When BeZn2SeTeS in Cm is calculated with r2SCAN+SOC (remark: doubtful: it includes the strain energy of another functional's geometry), the mixing energy relative to BeZn2SeTe2 and BeZn2SeS2 in the P3m1 structure is 19.31 meV per atom.